Simulation summary

compound & case & method & remark & initial-state O 1s core-level shift (CLS) from the mean O binding energy in the defect-free film [eV] & initial-state O 1s core-level shift (CLS) from the same atom's binding energy in the pristine structure [eV] \\
\hline
InGaZnO$_4$ with an amorphous structure & O atom (bonded to 2 In and 2 Ga; 2.95 Å from the defect) at an O vacancy (charge +2; the missing O was bonded to 2 In, 1 Ga and 1 Zn; nearest metals Ga at 2.2 Å, Zn at 2.4 Å, In at 2.4 Å, In at 3.0 Å and Zn at 3.4 Å) & r2SCAN meta-GGA & not checked against measurements; a learned potential made the glass; without the cell's charged background, about 0.2 eV higher per unit of positive charge; with the core hole its sign may differ & 0.02 & 0.01 \\
amorphous multicomponent oxide with In, Ga and Zn cations in a mole ratio of 1:1:2 & O atom (bonded to 1 In and 3 Zn; to 2 In and 2 Zn without the defect; 3.05 Å from the defect) at an O vacancy holding two H (charge 0; as two H on metals; the missing O was bonded to 3 In and 1 Zn; nearest metals In at 2.1 Å, Zn at 2.3 Å, In at 2.5 Å, In at 2.6 Å and Zn at 3.4 Å) & r2SCAN meta-GGA & not checked against measurements; a learned potential made the glass; includes a lasting rearrangement of the glass; with the core hole its sign may differ & -0.09 & -0.33 \\
amorphous multicomponent oxide with In, Ga and Zn cations in a mole ratio of 1:1:4 & O atom (bonded to 1 In, 1 Ga and 1 Zn; to 1 In, 1 Ga and 2 Zn without the defect; 2.87 Å from the defect) at an O vacancy holding two H (charge +2; as one H on metal and a hydroxyl; the missing O was bonded to 1 In and 3 Zn; nearest metals Zn at 1.9 Å, Zn at 2.0 Å, Zn at 2.4 Å, In at 2.6 Å and Ga at 3.1 Å) & r2SCAN meta-GGA & not checked against measurements; a learned potential made the glass; without the cell's charged background, about 0.2 eV higher per unit of positive charge; with the core hole its sign may differ & -0.13 & -0.36 \\
amorphous Ga-Zn oxide (Ga:Zn = 1:2) & O atom (bonded to 2 Ga and 1 Zn; 3.85 Å from the defect) at an O vacancy (charge 0; the missing O was bonded to 1 Ga and 2 Zn; nearest metals Zn at 1.4 Å, Ga at 1.5 Å, Zn at 2.2 Å, Ga at 3.2 Å and Ga at 3.5 Å) & r2SCAN meta-GGA & not checked against measurements; a learned potential made the glass; with the core hole its sign may differ & 0.38 & 0.00 \\
amorphous multicomponent oxide with In, Ga and Zn cations in a mole ratio of 1:3:2 & O atom (bonded to 1 In and 2 Ga; to 2 In and 2 Ga without the defect; 3.23 Å from the defect) at an O vacancy (charge 0; the missing O was bonded to 2 In, 1 Ga and 1 Zn; nearest metals In at 1.8 Å, In at 1.9 Å, Ga at 2.2 Å, Zn at 2.5 Å and Ga at 3.6 Å) & r2SCAN meta-GGA & not checked against measurements; a learned potential made the glass; with the core hole its sign may differ & -0.36 & -0.51 \\
amorphous Ga-Zn oxide (Ga:Zn = 1:5) & O atom (bonded to 2 Ga and 1 Zn; to 2 Ga and 2 Zn without the defect; 2.71 Å from the defect) at an O vacancy holding two H (charge 0; as two H on metals; the missing O was bonded to 2 Ga and 1 Zn; nearest metals Ga at 1.7 Å, Zn at 1.9 Å, Ga at 2.9 Å, Zn at 3.4 Å and Zn at 3.6 Å) & r2SCAN meta-GGA & not checked against measurements; a learned potential made the glass; includes a lasting rearrangement of the glass; with the core hole its sign may differ & 0.49 & -0.65 \\
amorphous multicomponent oxide with In, Ga and Zn cations in a mole ratio of 2:1:2 & O atom (bonded to 1 In and 2 Zn; 3.56 Å from the defect) at an O vacancy (charge 0; the missing O was bonded to 2 In and 2 Zn; nearest metals In at 2.0 Å, In at 2.2 Å, Zn at 2.6 Å, Zn at 3.1 Å and In at 3.7 Å) & r2SCAN meta-GGA & not checked against measurements; a learned potential made the glass; it may ionize in a larger cell; with the core hole its sign may differ & -0.03 & 0.08 \\
amorphous multicomponent oxide with In, Ga and Zn cations in a mole ratio of 5:1:3 & O atom (bonded to 2 In and 1 Zn; to 1 In and 2 Zn without the defect; 2.67 Å from the defect) at interstitial H (charge -1; as H on metal; nearest metals Zn at 1.7 Å, In at 1.9 Å, In at 2.9 Å, Zn at 3.1 Å and In at 3.5 Å) & r2SCAN meta-GGA & not checked against measurements; a learned potential made the glass; usually not the lowest form at this charge; includes a lasting rearrangement of the glass; without the cell's charged background, about 0.2 eV higher per unit of positive charge; with the core hole its sign may differ & -0.26 & 0.09 \\
amorphous In-Ga-Zn oxide (In:Ga:Zn = 10:1:1) & O atom (bonded to 3 In and 1 Zn; 3.54 Å from the defect) at interstitial H (charge +1; as a hydroxyl; nearest metals In at 2.6 Å, In at 2.6 Å, Ga at 2.7 Å, In at 3.1 Å and Zn at 3.2 Å) & r2SCAN meta-GGA & not checked against measurements; a learned potential made the glass; without the cell's charged background, about 0.2 eV higher per unit of positive charge; with the core hole its sign may differ & 0.10 & -0.04 \\
amorphous In-Ga oxide (In:Ga = 3:1) & O atom (bonded to 3 In and 1 Ga; 3.95 Å from the defect) at interstitial H (charge -1; as H on metal; nearest metals In at 1.8 Å, In at 1.9 Å, Ga at 3.1 Å, In at 3.2 Å and In at 3.4 Å) & r2SCAN meta-GGA & not checked against measurements; a learned potential made the glass; usually not the lowest form at this charge; includes a lasting rearrangement of the glass; without the cell's charged background, about 0.2 eV higher per unit of positive charge; with the core hole its sign may differ & 0.05 & -0.26 \\
indium zinc oxide (amorphous, 1 In per 1 Zn) & O atom (bonded to 2 In and 2 Zn; 3.31 Å from the defect) at an O vacancy holding one H (charge +1; as H on metal; the missing O was bonded to 2 In and 1 Zn; nearest metals Zn at 1.9 Å, In at 1.9 Å, In at 2.1 Å, Zn at 3.4 Å and Zn at 3.5 Å) & r2SCAN meta-GGA & not checked against measurements; a learned potential made the glass; without the cell's charged background, about 0.2 eV higher per unit of positive charge; with the core hole its sign may differ & -0.08 & 0.07 \\
amorphous In-Ga oxide (In:Ga = 1:1) & O atom (bonded to 2 In and 2 Ga; 2.68 Å from the defect) at interstitial H (charge -1; as H on metal; nearest metals In at 1.8 Å, Ga at 2.3 Å, Ga at 2.9 Å, In at 3.0 Å and Ga at 3.2 Å) & r2SCAN meta-GGA & not checked against measurements; a learned potential made the glass; usually not the lowest form at this charge; without the cell's charged background, about 0.2 eV higher per unit of positive charge; with the core hole its sign may differ & -0.23 & -0.03 \\
amorphous multicomponent oxide with In, Ga and Zn cations in a mole ratio of 2:1:1 & O atom (neighbours Ga at 1.86 Å (which has 4 O), Ga at 1.97 Å (5 O), In at 2.11 Å (6 O); 2.4 Å from the defect) at an O vacancy (charge 0; the missing O was bonded to 2 Ga and 1 Zn; nearest metals Zn at 1.5 Å, Ga at 1.6 Å, Ga at 2.3 Å, Ga at 2.5 Å and Ga at 3.4 Å) & r2SCAN meta-GGA & not checked against measurements; a learned potential made the glass; with the core hole its sign may differ & 0.08 & 0.35 \\